First-principles data

Sr3V2Se7 (I4/mmm) (at 4.5 GPa) was studied in r2SCAN, where its calculated electronic band gap equals 0.00 eV. Within HSE06, CoRh (Pnma) (lattice fixed to that of CoNi) (remark: doubtful: it relaxed to a cell whose proportions differ from the given one's by over 8%) is found to have a calculated electronic band gap of 0.00 eV. C2H6Mg (P21/c) was studied in HSE06+D3 (remark: doubtful: two programs disagree under rVV10), where its calculated electronic band gap equals 4.88 eV. Within PBEsol, Sr3BiO6 (R-3) (+0.5% [0001] uniaxial strain) is found to have a calculated electronic band gap of 0.00 eV. Within HSE06, W5Co (Cmmm) (-1.5% uniaxial strain along [100]) is found to have a calculated electronic band gap of 0.00 eV. Within r2SCAN, a 2D form of HfSn2S6 (biaxially strained in plane by +4.8%) is found to have a calculated electronic band gap of 1.28 eV. Ni8AgAu3 (P-6m2) was studied in r2SCAN, where its calculated electronic band gap equals 0.00 eV. Sr3PbH2 (Cmcm) (lattice fixed to that of Ca3PbH2) was studied in PBEsol (remark: doubtful: the gap is so narrow that the bands may be crossed or inverted), where its calculated electronic band gap equals 0.05 eV. CeNiCd (P-62m) was studied in PBEsol, where its calculated electronic band gap equals 0.00 eV. SrCu2SiSe4 (I222) was studied in MN12-SX, where its calculated electronic band gap equals 1.43 eV. Within PBEsol, MgZnIn4O8 (Amm2) is found to have a calculated electronic band gap of 0.98 eV. CoGaB2O6 (R-3) (FM spin arrangement) was studied in CAM-B3LYP, where its calculated electronic band gap equals 5.59 eV. Within LAK, Rb2Au6SnSi (R3m) is found to have a calculated electronic band gap of 0.17 eV. ScInO3 (R-3) was studied in GW (G0W0@PBE), where its calculated electronic band gap equals 4.45 eV. Cu4AgGa (Cmmm) (on the lattice of Au4AgGa) was studied in HSE06, where its calculated electronic band gap equals 0.00 eV. Within PBEsol, Ni2W2Si3Ge (P4mm) is found to have a calculated electronic band gap of 0.00 eV.